Calculated properties

Formula	Space group	Case	Theory	Result
Be2 Cl4 S3 Se3 Sn3	P2/m	(001) surface plane	DFT (r2SCAN)	surface energy σ 0.0 J/m2
Be1 Mg2 Te4 Zn1	I-4	antimony at the tellurium position (Sb_Te)	the study of a defect (r2SCAN, against HSE06's band edges)	defect formation energy E_f (EF at midgap, most favorable chemical potentials) 0.67 eV
I6 In6 Pb11 Sn1 Te12	Cm	-	r2SCAN+rVV10	heat of formation -0.4 eV per atom
Cu7 K2 O12 Sn2	C2/m	(001) surface plane	r2SCAN+U+rVV10	surface energy σ 0.4 J/m2
Al1 Ge1 Si2 Ti2	Amm2	(001) surface plane	DFT (r2SCAN)	surface energy σ 1.6 J/m2
Cu1 Ni12 V1 Zn2	I4/mmm	(111) surface plane	RPBE	DFT-RPBE adsorption energy Ead of molecularly adsorbed N2 -0.23 eV
Ag2 Hf1 O3	P63/mcm	(11-20) surface plane	DFT (r2SCAN)	ionization potential 5.6 eV
C8 Hf3 Mo4 Ta1	P2/m	-	DFT (r2SCAN)	shear modulus 203 GPa; elastic modulus (E) 500 GPa
Ir1 La3 O7	Cmcm	-	DFT (r2SCAN)	cell volume per atom 15 Å³/atom
Sc3Ni6Si2	Im-3m	-	DFT (r2SCAN)	mean E_vac for a set of vacancies 1.94 eV
half-Heusler ZrRuTe	-	-	DFT (r2SCAN)	formation energy with respect to competing phases -53 meV/atom
Ge1 Na1 Se5 Sr5	Pm	-	r2SCANh	computed bandgap energy 2.2 eV